First-principles data

Task: estimate the DFT (r2SCAN) result for cubic EuPd3S4 (Pm-3n).
Answer: S 3p-band center vs. EF (occupied states) -4.00 eV

Task: estimate the DFT (r2SCAN) result for rhombohedral CaMg2Au2Al2 (R-3m).
Answer: absorption cross section per unit volume of a small sphere in water from 400 to 700 nm 26 μm²/μm³ and absorption cross section per unit volume of a small sphere in water from 700 to 1350 nm 5.4 μm²/μm³